monoclinic sodium magnesium plutonium sulfide Na2MgPuS4 (P2/m) by HSE06 => calculated least direct gap 1.98 eV
triclinic C15H23NO5 (P1) by HSE06 => calculated least direct gap 3.21 eV, calculated band gap with spin-orbit coupling 3.19 eV
monoclinic magnesium iron oxide MgFe2O4 (C2/m) by r²SCAN+U => calculated least direct gap 2.56 eV
monoclinic lithium protactinium sulfide Li3PaS4 (P2/c) by r2SCAN => calculated least direct gap 2.04 eV, calculated band gap with spin-orbit coupling 1.84 eV